Simulation summary

## KTlO (space group C2/m, No. 12), conduction electrons
r2SCAN + spin-orbit coupling results
thermoelectric power (TEP) at room temperature with doping of 1e+18 per cubic centimetre: -445 uV/K
thermoelectric power (TEP) at room temperature with doping of 1e+19 per cubic centimetre: -252 uV/K
thermoelectric power (TEP) at room temperature with doping of 1e+20 per cubic centimetre: -92 uV/K
thermoelectric power (TEP) at room temperature with doping of 1e+21 per cubic centimetre: -20 uV/K

## Sr2BiScO6 (space group P2_1/c, No. 14), conduction electrons
HSE06 + spin-orbit coupling results
thermoelectric power (TEP) at room temperature with doping of 1e+18 per cubic centimetre: -498 uV/K
thermoelectric power (TEP) at room temperature with doping of 1e+19 per cubic centimetre: -307 uV/K
thermoelectric power (TEP) at room temperature with doping of 1e+20 per cubic centimetre: -147 uV/K
thermoelectric power (TEP) at room temperature with doping of 1e+21 per cubic centimetre: -48 uV/K